DFT results

Formula  System  Method  Remark  Segregation energy from its most stable site in bulk Cu (negative if bound) [eV]
GB diffusion of Si in the Σ5 (310)[001] symmetric tilt GB of fcc Cu  -  PBEsol  the same calculation in r2SCAN missed its lab check  -0.34
Mn diffusion along the coincidence interface of Cu(111) with Si-terminated 3C-SiC(111)  matched at 13:9 surface cells, rotated by 13.9°, SiC strained by -1.4% and -1.4%  r²SCAN  this method missed its lab check; an idealized interface  -0.31